Calculated properties

An In atom (neighbours O at 2.12, 2.14, 2.15, 2.16, 2.25 and 2.29 Å; nearest metal Ga at 3.17 Å; 4.9 Å from the defect) at an O vacancy holding one H (charge 0; as H on metal; the missing O was bonded to 2 In and 1 Zn; nearest metals In at 1.9 Å, In at 2.1 Å, Zn at 2.1 Å, Ga at 3.3 Å and Zn at 3.4 Å) in amorphous InGaZnO₄ cooled from the melt at 3 K/ps was studied in LAK on r2SCAN geometries (remark: a learned potential made the glass; it may ionize in a larger cell; this form is never the stable one in HSE06), where its net s spin on the atom (in its PAW sphere) equals 0.007 electrons, its net p spin on the atom (in its PAW sphere) equals 0.004 electrons and its net d spin on the atom (in its PAW sphere) equals 0.001 electrons.